Simulation summary

Task: estimate the HSE06 hybrid DFT result for Cu2Al2Te3S [C2] (on the lattice of Cu2Ga2Te3S).
Answer: theoretical smallest valence-to-conduction band gap at the same k-point 2.093 eV

Task: estimate the vdW-DF-cx result for Al4As2InP3 [Imm2].
Answer: theoretical smallest valence-to-conduction band gap at the same k-point 1.571 eV